Computed values

When BaSr2Hg4 (Immm) (-3% biaxial strain in the (001) plane) is calculated with MS-B86bl, the density of states N(E) averaged over approximately EF ± 0.2 eV is 0.749 states/eV per atom.

When Pd2CuAl (Fm-3m) is calculated with PBEsol, the density of states N(E) averaged over approximately EF ± 0.2 eV is 0.421 states/eV per atom and the average Fermi velocity is 7.228 10⁵ m/s.

We ran PBEsol on Ni5Ge (No. 12) (-1% biaxial strain in the (100) plane) and found that its density of states N(E) averaged over approximately EF ± 0.2 eV is 1.319 states/eV per atom, its DOS spin polarization near EF is -18.26 %, its highest spin magnetic moment among all atomic sites is 0.140 μB, its energy difference ΔE with respect to the unstrained lattice is 2.632 meV/atom and its average in-plane stress (tensile positive) is -3.855 GPa.

We ran r2SCAN on Sb2Al3PAs4 (Imm2) and found that its density of states N(E) averaged over approximately EF ± 0.2 eV is 0.338 states/eV per atom.

We ran vdW-DF-cx on ZrAlGe (No. 63) and found that its density of states N(E) averaged over approximately EF ± 0.2 eV is 0.462 states/eV per atom.

When MgCd2Hg2Te5 (C2/m) is calculated with r2SCAN, the density of states N(E) averaged over approximately EF ± 0.2 eV is 0.414 states/eV per atom.

When LaAu2Li2 (No. 139) is calculated with TM, the density of states N(E) averaged over approximately EF ± 0.2 eV is 0.470 states/eV per atom.

When Mn4WIn3 (No. 123) is calculated with r2SCAN, the density of states N(E) averaged over approximately EF ± 0.2 eV is 0.653 states/eV per atom, the DOS spin polarization near EF is -11.20 % and the highest spin magnetic moment among all atomic sites is 3.527 μB.

When Zn2PbAs3 (Cm) is calculated with rSCAN, the density of states N(E) averaged over approximately EF ± 0.2 eV is 0.388 states/eV per atom.

When YFe3Ni2 (No. 191) is calculated with r2SCAN, the density of states N(E) averaged over approximately EF ± 0.2 eV is 0.646 states/eV per atom, the DOS spin polarization near EF is -55.18 % and the highest spin magnetic moment among all atomic sites is 2.868 μB.

When UZnGa (No. 194) is calculated with TM, the density of states N(E) averaged over approximately EF ± 0.2 eV is 1.222 states/eV per atom, the DOS spin polarization near EF is 35.59 % and the highest spin magnetic moment among all atomic sites is 2.445 μB.

When MnFeCo2Ni4 (No. 25) is calculated with r2SCAN, the density of states N(E) averaged over approximately EF ± 0.2 eV is 0.640 states/eV per atom, the DOS spin polarization near EF is -55.15 % and the highest spin magnetic moment among all atomic sites is 3.594 μB.